- MFM capacitor at 0 V (ferroelectric: tetragonal P4mm PbTiO3 (001), both electrodes: Pt (001)), 25 cation planes thick, ending in PbO, fcc Pt strained to fit the film, abrupt single-domain model, planes counted from the interface that the polarization points away from: r²SCAN+rVV10 (remark: not checked against measurements) mean cation Bader charge in cation plane 19 1.43 e, mean cation Bader charge in cation plane 20 2.29 e, mean cation Bader charge in cation plane 21 1.43 e, mean cation Bader charge in cation plane 22 2.29 e, mean cation Bader charge in cation plane 23 1.43 e, mean cation Bader charge in cation plane 24 2.29 e